compound, symmetry, case, functional, mean radial displacement of the defect's first coordination shell (positive outward) [Å], maximum host-atom displacement [Å]
SnGe4STe4, Cm, "neutral Sn on the Ge site (site 4 of 4), periodic cell with 30 atoms", rVV10, 0.108, 0.113